Simulation summary

We ran r²SCAN on CaSiO3 in #63 and found that its static relative permittivity is 8.7. As measured, CaSiO3 (wollastonite, P-1) has a static permittivity of 6.17 (293 K).